Crystal & Symmetry & Case & Method & Surface energy [J/m2] \\
\hline
tetragonal copper gold tantalum telluride (CuAu2TaTe4) & P-42m & (110) facet & r²SCAN+rVV10 & 0.6 \\
Ga(OH)F2 & Pnma & (101) surface & r²SCAN & 0.6 \\